r2SCAN+D3(BJ) run on ZrTiSe4 [P2/m], Hf substituting for Zr, 1 in 4 finished: substitution energy E_sub = 0.05 eV
r²SCAN run on tetragonal potassium titanium tungsten nitride (K2TiWN4) [I-4, #82], neutral Va_N defect, pure-element reservoirs, 40-atom supercell finished: ΔE_f = 3.16 eV
PET-OMAD-S (machine-learned potential) run on ZrTa2Pt2Se10 [P-3m1], neutral Se vacancy (site 5 of 5), 45-atom cell, from the pure elements (remark: doubtful: it includes the strain energy of another functional's geometry) finished: ΔE_f = 1.82 eV
mTASK run on tetragonal ordered FeGe0.5Si0.5 [P4/mmm, #123], (1 1 0)-oriented surface, 5.9 Å thick finished: density of states within about 0.2 eV of the Fermi energy = 0.780 states/eV per atom, electron spin polarization in an energy window around E_F = -52.54 %, maximum local spin moment = 2.521 μ_B
PBEsol run on trigonal intermetallic CoGa2Al6 [P31m, #157], neutral Va_Ga defect, pure-element reservoirs, 54-atom supercell (remark: doubtful) finished: ΔE_f = 1.57 eV
LDA run on orthorhombic AsHLi2Sr [Cmcm, #63] (remark: doubtful: it includes the strain energy of another functional's geometry) finished: formation energy per atom = -0.85 eV per atom
WC run on tetragonal intermetallic Ti2CrRh [P4/mmm, #123], neutral Ti_Cr defect, 32-atom host supercell finished: density of states within about 0.4 eV of the Fermi energy = 0.825 states/eV per atom
PET-OMat-S (machine-learned potential) run on triclinic intermetallic Pd8CdGa3 [P1, #1] finished: formation energy per atom = -0.51 eV per atom